Computed values

formula; space group; case; functional; remark; CBM effective mass [m0]
GeSi2N4; P21/m; +2% biaxial strain in the (001) plane; r2SCAN; -; 0.40
SnWO5; I4mm; -; PBEsol; doubtful; 1.09
Ba3 O9 Sn1 Ti2; Cmmm; -2.4% uniaxial deformation along [100]; r2SCAN+D3(BJ)-ATM; doubtful; 1.47
Hf1 O6 Pb1 Sr1 Ti1; I4̄; ε_biax = -2% in the (100) plane; PBEsol; doubtful; 0.78
Ge1 Hf1 O8 Si2; Pmmm; under 20 GPa; revTPSS; -; 0.54
hexagonal lanthanum sesquioxide; -; ε_biax = +1.5% in the (101̄0) plane; PBE; doubtful; 1.39
Au1 O6 Sc1 Ti2; I4̄2m; -; PBE; -; 0.52
ordered GaSe₀.₅S₀.₅; P6̄m2; -; r2SCAN+rVV10; doubtful; 0.20
Cd3 Mg2 S1 Te4; Cm; -2.4% [010] uniaxial strain, lateral dimensions fixed; PBE; -; 0.12
Sn2GaNbO6; P4/mmm; -; PBE; doubtful; 0.42
In4 N5 Y1; C2/m; -; PBEsol; -; 0.09
Ba2 O9 Sr1 Ti3; Pm; ε_biax = +2.4% in the (001) plane, all other strains zero; r2SCAN+rVV10; -; 0.85